formula  space group  experimental value  theory  remark  calculated band gap [eV]
Mg5TeSe3S  P1  -  DD-RSH-CAM with spin-orbit coupling  -  4.19
Mn2Ge3O8  P63/mmc  -  r2SCAN+U+rVV10  -  1.54
Na-Tl-Sn compound NaTlSn2  C2221  -  r²SCAN  -  0.00
CeMgPt  P-62m  -  GGA-PBE  -  0.00
sodium magnesium nitride (NaMgN)  P-421m  -  DD-r2SCANH  -  2.45
potassium hexafluororhenate(IV) (K2ReF6)  P-3m1  -  HSE  -  4.08
lithium praseodymium zinc antimonide (Li2PrZnSb2)  P3m1  -  r2SCAN+rVV10  4f levels left out  0.00
potassium iron oxide (KFe3O6)  C2/m  -  r2SCAN+U  -  0.89
Al2SiCN2  R3m  -  HSE  -  3.11
Bi2O(SO4)Cl2  C2/c  -  r²SCAN  -  3.52
La-Pd-Ga compound LaPdGa  I41md  -  r²SCAN  -  0.00
thallium vanadium oxide (Tl3VO6)  Cm  -  r2SCAN+rVV10  -  0.79
NaMn2F5  Cmcm  -  r2SCAN+U  -  3.61
Ag4PbSnTe4  P-3m1  -  HSEsol  -  0.86
RbTiMo2O8  P-3m1  -  HSE  -  0.44
indium(III) telluride (In2Te3)  P21  In2Te3 (α, F-43m): band gap = 1.1 eV (298 K)  HSE  -  1.74
lithium scandium oxide (Li3ScO3)  Pm-3m  -  HSE  -  3.51
titanium niobium oxide (TiNb3O6)  R-3  -  DD-r2SCANH with spin-orbit coupling  -  1.33
AgSbSBr2  Cmcm  -  HSE  -  1.17
bismuth tellurobromide (BiTeBr)  P3m1  band gap = 0.47 eV (295 K, indirect, absorption edge)  HSE06 with spin-orbit coupling  -  0.62
Li3TlO2  C2/m  -  r2SCANh  -  1.56
cesium vanadium iodide (CsVI3)  P63/mmc  -  HSE06+D3  -  3.60
Cr3GeN  Cmcm  -  r²SCAN  -  0.00
silver copper oxide (AgCuO2)  R3  -  r²SCAN  -  0.00
Ca2RhH5  I4mm  -  r²SCAN  -  0.88
Sr3BN3  P4/mmm  -  r²SCAN  -  0.88
rubidium sodium gallium arsenide (Rb2NaGaAs2)  Pccm  -  DD-r2SCANH with spin-orbit coupling  -  1.77
Na-Mn-In compound Na2MnIn  F-43m  -  r2SCANh  -  0.00
potassium thallium fluoride (KTlF4)  P21/m  -  DD-r2SCANH with spin-orbit coupling  -  6.22
Ba2LaBiO6  R-3  Ba2LaBiO6 (monoclinic double perovskite, C2/m): optical gap = 1.77 eV (powder, diffuse reflectance)  HSE  -  3.82
RbAu3S2  P-3m1  -  r²SCAN  -  2.12
cesium tetrachloroaluminate (CsAlCl4)  I4/mcm  -  r2SCAN+rVV10  -  5.54